formula	space group	system	method	remark	specific surface energy [J/m^2]
CsVSSe2(010) surface	P-1	d_slab = 13.1 Å	r2SCAN+rVV10	doubtful: it includes the strain energy of another functional's geometry	0.40
Pd2Au8Al(100) surface	C2/m	d_slab = 13.8 Å	hybrid DFT (HSE06)	doubtful: it includes the strain energy of another functional's geometry	1.20